Task: estimate the rev-vdW-DF2 result for Ti2MoCr3 (P4/mmm).
Answer: density of states within about 0.4 eV of the Fermi level 1.346 states/eV per atom

Task: estimate the EV93 result for Ca3Pd4Bi2 (001) (C2/m) (film thickness 8.9 Å).
Answer: calculated band gap 0.00 eV

Q: What does LDA give for the (100) surface of V2WSi2 (P4/mbm) (16.1 Å film)?
A: The density of states within about 0.2 eV of the Fermi level is 0.797 states/eV per atom.

Q: What does MACE-MPA-0 (machine-learned potential) give for ErScP2O8 (I-4m2)?
A: The elastic Debye temperature is 543.7 K.

Q: What does LDA give for V_Tl× in Tl2HgSiSe4 (I-42m) (32 atoms per supercell)?
A: The calculated widest gap near the Fermi level is 1.194 eV and the calculated gap between filled and empty levels is 0.000 eV.

Task: estimate the PBEsol result for a neutral Sr interstitial in SrRh4Si3 (P4/mmm) (32-atom cell, from the pure elements).
Answer: defect formation energy 4.51 eV

Task: estimate the PBEsol result for sodium peroxide (010) (Immm) (film thickness 4.8 Å).
Answer: surface energy 0.44 J/m²

Q: What does PBEsol give for LaAlWO6 (P312)?
A: The volume is 12.7 Å³ per atom.

Task: estimate the LDA (VWN) result for Fe substituting for Pd in Pd2CuAl (I4/mmm) (25% Fe).
Answer: density of states within about 0.4 eV of the Fermi level 0.582 states/eV per atom, spin polarisation near the Fermi level -53.48 %, net spin moment of the cell 1.962 μB and largest spin moment on one atom 2.070 μB

Q: What does r²SCAN give for a two-dimensional crystal of V2MoS6 (C2/m) (1L) (remark: doubtful: it includes the strain energy of another functional's geometry)?
A: The energy of formation is -0.91 eV per atom.

Task: estimate the r2SCAN+SOC result for LaCuZnGa2 (100) (I-4m2) (film thickness 4.3 Å).
Answer: work function 3.93 eV

Task: estimate the MS0 result for W_Sc in ScPtGa (P-62m) (16.7% W doping).
Answer: density of states within about 0.4 eV of the Fermi level 0.474 states/eV per atom

Task: estimate the HISS result for V_Sn× (site 3 of 3) in Sn3GeO5 (P2_1) (36 atoms per supercell).
Answer: calculated widest gap near the Fermi level 2.698 eV and calculated gap between filled and empty levels 2.698 eV

Q: What does HSE06 give for Co_Au in Nb3Au2 (I4/mmm) (10% Co doping)?
A: The density of states within about 0.4 eV of the Fermi level is 0.531 states/eV per atom.

Task: estimate the PBEsol result for a thin (100)-oriented layer of YSc2Sb3 (roughly 8 Å in thickness, a {110} face of the cubic parent, outermost yttrium substituted with lutetium).
Answer: mean distance to the nearest neighbour 2.890 Å, height between the outermost atoms 6.815 Å and distance from a replaced site to the nearest atom of the rest of the film 2.864 Å

Task: estimate the HISS result for Cs2CaI4 (100) (I4/mmm) (film thickness 6.0 Å).
Answer: ionization potential 6.69 eV

Q: What does r²SCAN give for Li_Pd in LaPd2Al3 (P6/mmm) (1 of 12 replaced)?
A: The lattice constant a is 5.496 Å, the lattice constant c is 4.266 Å, the mean distance from the doped site to its 6 nearest neighbours is 2.704 Å and the change in volume per atom is 0.261 %.

Q: What does r2SCAN+rVV10 give for N_S (6-fold site) in PbSnS2 (R3m) (1 of 14 replaced)?
A: The lattice constant a is 3.943 Å, the lattice constant c is 22.54 Å, the mean distance from the doped site to its 6 nearest neighbours is 2.767 Å and the change in volume per atom is -3.349 %.

Q: What does r²SCAN give for Cd8O2Se5S (P1)?
A: The hole mass (harmonic mean over directions) is 0.281 m_e and the energy of mixing from Cd4OS3 and Cd4OSe3 in the Pmn21 structure is 0.584 meV/atom.

Q: What does r2SCAN+SOC give for Sc4Rh3Cu (110) (P4/mmm) (film thickness 9.0 Å) (remark: doubtful: it includes the strain energy of another functional's geometry)?
A: The surface energy is 1.62 J/m².

Q: What does BEEF-vdW give for a (10-10) film of CoPt2O6 (about 13 Å thick (on the ordered crystal's own axes))?
A: The work function is 6.22 eV.

Task: estimate the HSE06 result for Zn_Ge (site 1 of 2) in germanium disulfide (Fdd2) (1 of 12 replaced).
Answer: lattice constant a 10.29 Å, lattice constant b 22.73 Å, lattice constant c 8.975 Å, mean distance from the doped site to its 4 nearest neighbours 2.362 Å and change in volume per atom 0.760 %

Task: estimate the HSE06 result for MgZrN2 (101) (I4_1/amd) (film thickness 16.0 Å).
Answer: calculated smallest direct gap 2.024 eV

Q: What does HISS+SOC give for the (010) surface of Ag2SiSe3 (P21/c) (3.4 Å film)?
A: The calculated smallest direct gap is 3.236 eV.

Q: What does PBEsol give for BaLa2Pt (R-3m)?
A: The elastic Debye temperature is 106.5 K.

Task: estimate the MACE-MPA-0 (machine-learned potential) result for SnSi3C2Ge2 (P3m1).
Answer: elastic constant C44 38.87 GPa, Poisson's ratio (Hill average) 0.316, Vickers hardness (empirical estimate) 6.015 GPa, longitudinal speed of sound in a polycrystal 5.774 km/s, transverse speed of sound in a polycrystal 2.994 km/s and elastic Debye temperature 385.1 K

Q: What does PBEsol+SOC give for Fe3Ga2 (R-3m)?
A: The net moment is 1.23 μB per atom.

Task: estimate the PBEsol result for a thin (11-20)-oriented layer of KNaGe2As2 (t ≈ 8 Å, outermost Na atoms replaced with Li) (remark: doubtful: the cells may differ in a second way, such as a distortion that only some of them made, so their differences needn't come from the stated change).
Answer: electron affinity 2.35 eV

Task: estimate the PET-MAD-S 1.6 (machine-learned potential) result for V_Pd× (site 4 of 4) in Pd9In2Sb (P4/mmm) (vs. pure elements, 24 atoms/cell).
Answer: defect formation energy 1.13 eV

Q: What does WC give for Cd_Ga (site 3 of 3) in InGa5P6 (Pmm2) (1 of 10 replaced) (remark: doubtful: it includes the strain energy of another functional's geometry)?
A: The substitution energy is 1.36 eV.

Q: What does r²SCAN give for thortveitite-type scandium pyrogermanate (110) (film thickness 15.4 Å)?
A: The surface energy is 1.00 J/m².

Q: What does HSE06 give for Y4ScCu5 (101) (P4/mmm) (film thickness 13.3 Å)?
A: The calculated band gap is 0.00 eV.